Calculated properties

Crystal & System & Theory & Remark & Equilibrium defect charge state across the full band gap of In$_{0.5}$Ga$_{0.5}$As [e] \\
\hline
As dangling bond (backed by one Al, one Ga and one In) with added SH near the interface of Al2O3 on As-terminated In0.5Ga0.5As(001) & 1.1 Å into the In0.5Ga0.5As from interface 1, the upper As-terminated (001) face of In0.5Ga0.5As against Al2O3 & HISS & one site in one model; shallow levels aren't counted; a lower structure may be missing; the passivant doesn't stay bonded at the defect; the defect moves or rebonds away from this site & 0.00 \\